First-principles data

Compound	Symmetry	Method	Remark	Result
CdScAsS	R3m, No. 160	hybrid DFT (HSE06)	-	calculated band gap 2.2 eV
BeZnS2 (beryllium zinc sulfide)	P-4m2, No. 115	DFT (PBEsol)	without LO-TO splitting	top optical phonon 568 cm⁻¹